DFT results

Compound; Symmetry; System; Functional; Calculated electronic band gap [eV]
Sr₂Li₃Al₄Si; P4̄m2; fixed Sr₂Zn₃Al₄Si cell; r2SCAN meta-GGA; 0.00
Ti₃NiPd₂Ge₃; Amm2; -; HSE06 hybrid DFT; 0.00